{"compound": "MgPdTeO6", "space_group": "P312, trigonal", "method": "HSE06", "calculated minimum direct band gap [eV]": 3.65, "density [g/cc]": 5.85, "formation energy with respect to competing phases [meV atom⁻¹]": 20}
{"compound": "LaCoSn2", "space_group": "Cmcm", "system": "(131) surface", "method": "r2SCAN", "work function Φ [eV]": 3.93}